Simulation summary

Hf2 N6 W3 Zr1 (space group P3)
functional: MACE-MPA-0 (machine-learned potential)
E<sub>f</sub>: -0.79 eV per atom

C4 Mo1 Si3 (space group P-43m)
functional: PET-OMat-S (machine-learned potential)
remark: not the ground state
E<sub>f</sub>: 0.17 eV per atom